Calculated properties

Formula  Case  Theory  Remark  Most stable defect charge state with the Fermi energy at the top of the silicon valence band [e]  Charge state of lowest formation energy at the Si conduction band minimum [e]
O interstitial near the Si(001) interface with Al2O3  0.5 Å into the amorphous Al2O3 from interface 2, the lower (001) face of Si against Al2O3, bonded to 2 Si at charge 0, bonded to 3 Al at charge -2  HISS  one site in one model; shallow levels aren't counted; includes a wider rearrangement of the stack; the defect moves or rebonds away from this site; its depth differs with its charge  0.00  -2
N on Si's site near the interface of SiO2 on Si(001) (model 2)  3.1 Å into the Si from interface 1  TASK  one site in one model; shallow levels aren't counted  0.00  -1
V_Si-2H complex near the HfO2/Si(001) interface  3.1 Å beneath the top (001) surface of Si in contact with HfO2, interface 1  HISS  one site in one model; shallow levels aren't counted; the passivant doesn't stay bonded at the defect; includes a wider rearrangement of the stack; its rebonding leaves an atom further out short of a bond; its depth differs with its charge  4  -1
N vacancy decorated with 2 H atoms in the interfacial region of Si3N4 on Si(001)  3.7 Å from interface 1 on the amorphous Si3N4 side  HISS  one site in one model; shallow levels aren't counted; the passivant doesn't stay bonded at the defect; the defect moves or rebonds away from this site  1  -1
regular Si-Si bond with added H and F near the interface of Si4O5N2 on Si(001)  1.0 Å from interface 1 on the Si side  HISS  one site in one model; shallow levels aren't counted  2  0.00
H interstitial near the interfaces of a Hf0.5Zr0.5O2/SiO2/Si(001) gate stack  interface 1: SiO2/top Si(001) face, depth into amorphous SiO2: 0.7 Å, bonded neighbors: 2 Si (charge +1), 1 Si (charge -1)  TASK  one site in one model; shallow levels aren't counted; its depth differs with its charge  1  -1
P on Si's site with added H near the interface of HfO2/SiO2 on Si(001)  7.2 Å beneath the top (001) surface of Si in contact with SiO2, interface 1  TASK  one site in one model; shallow levels aren't counted; the passivant doesn't stay bonded at the defect  2  0.00